DFT results

Compound & Space group & Case & Functional & Remark & Result & measured \\
\hline
GaAl$_2$P$_3$ & I$\bar{4}$m2 & [001] axis strained uniaxially by -0.8% & DFT (LDA) & doubtful & electron band mass 0.34 mₑ & - \\
zinc-blende silicon carbide & - & (001)-plane biaxial strain: -0.5% & DFT-PBEsol & - & harmonic average of the effective mass of holes over crystal directions 0.492 mₑ; strain energy 0.913 meV atom⁻¹; average in-plane stress (σ$_{xx}$ + σ$_{yy}$)/2 (tensile > 0) -2.181 GPa & unstrained SiC (3C, F-43m): hole mass 0.45 m_e \\